Task: estimate the r2SCAN result for YCo3Cu2 [P6/mmm, no. 191].
Answer: unit-cell parameter a 4.856 Å and lattice parameter c 4.129 Å

Task: estimate the r2SCAN+rVV10 result for Hf substituting for Au in purple plague (AuAl2) [Fm-3m] (25% Hf) (remark: doubtful: the k-mesh, or the interpolation on it, may be too coarse).
Answer: near-Fermi-level density of states (DOS, window half-width ≈ 0.4 eV) 0.375 states/eV per atom

Q: What does WC give for tin replacing antimony (SnSb) in PdPtSb2 [P-3m1, no. 164] (site fraction 1/18)?
A: The near-Fermi-level density of states (DOS, window half-width ≈ 0.4 eV) is 0.510 states/eV per atom.

Task: estimate the WC result for Mg2HfZrRh2Ga2 [P-4m2, no. 115].
Answer: near-Fermi-level density of states (DOS, window half-width ≈ 0.4 eV) 0.448 states/eV per atom